First-principles data

| Formula | Space group | Functional | Remark | Result |
|---|---|---|---|---|
| Ag2HgSnS4 | I-42m | PET-OMat-S (machine-learned potential) | - | bulk modulus 50 GPa |
| Zr2Te | P6_3/mmc, No. 194 | PET-OMat-S (machine-learned potential) | without LO-TO splitting | highest zone-center phonon frequency 240 cm-1 |